DFT results

Formula	Space group	Functional	Result	experimental value
SrSi2	P6/mmm	r2SCAN	volumetric mass density 3.50 g/cm^3; energy relative to competing phases 65 meV atom⁻¹; cohesive energy per atom 4.07 eV per atom; DOS at EF 0.58 per eV per atom	SrSi2 (cubic, P4332): density 3.35 g/cm³
YPt5Sb	R-3m, No. 166	r2SCAN	volumetric mass density 15.46 g/cm^3; energy relative to competing phases 79 meV atom⁻¹; cohesive energy per atom 5.71 eV per atom; DOS at EF 0.43 per eV per atom	-
PbLu2Te4	C2/m	r2SCAN+rVV10	volumetric mass density 7.43 g/cm^3; energy relative to competing phases 24 meV atom⁻¹; cohesive energy per atom 4.41 eV per atom	-
RaIBr	P-62m	r2SCAN+rVV10	volumetric mass density 6.12 g/cm^3; energy relative to competing phases 8 meV atom⁻¹; cohesive energy per atom 3.86 eV per atom	-
CuZn2Al	R-3m, No. 166	r2SCAN	volumetric mass density 6.62 g/cm^3; cohesive energy per atom 2.61 eV per atom; DOS at EF 0.294 per eV per atom	-
Sc3AsS3	Pc	r2SCAN	volumetric mass density 3.41 g/cm^3; energy relative to competing phases 36 meV atom⁻¹; cohesive energy per atom 5.39 eV per atom	-
LaSbF8	Cccm, No. 66	r2SCAN	volumetric mass density 3.84 g/cm^3; cohesive energy per atom 4.59 eV per atom	-
LiTlO2	P4_12_12, No. 92	r2SCAN	volumetric mass density 7.08 g/cm^3; energy relative to competing phases 41 meV atom⁻¹; cohesive energy per atom 3.57 eV per atom	-